Computed values

HSE06 gives missing O atom with N added, near the boundary of amorphous HfO$_{2}$ on amorphous InGaZn$_{4}$O$_{7}$ (6.7 Å into the amorphous InGaZn4O7 from interface 1) (remark: one site in one model; the glass itself may hold the carrier; includes a wider rearrangement of the stack; this method missed its lab check) a thermodynamic charge-state transition energy (+2/+1) measured from the valence band top of amorphous InGaZn$_{4}$O$_{7}$ of 1.60 eV, a thermodynamic charge-state transition energy (+2/0) measured from the valence band top of amorphous InGaZn$_{4}$O$_{7}$ of 1.72 eV and a thermodynamic charge-state transition energy (+1/-1) measured from the valence band top of amorphous InGaZn$_{4}$O$_{7}$ of 1.70 eV. TASK gives defect complex V_O + 2 H near the heterointerface of an amorphous Al$_{2}$O$_{3}$ film on amorphous InGaZn$_{4}$O$_{7}$ (0.4 Å into the amorphous Al2O3 from interface 2) (remark: one site in one model; one charge is only metastable; includes a wider rearrangement of the stack; the same calculation in HSE06 missed its lab check) a thermodynamic charge-state transition energy (+2/+1) measured from the valence band top of amorphous InGaZn$_{4}$O$_{7}$ of 3.68 eV.